crystal & symmetry & method & remark & energy of mixing from Sr2HfSnO6 and Ca2HfSnO6 in the I4/m structure [meV/atom] \\
\hline
Sr$_{3}$CaHf$_{2}$Sn$_{2}$O$_{12}$ & #81 & PBEsol & doubtful: the cell and its end members may not have kept one structure & 3.182 \\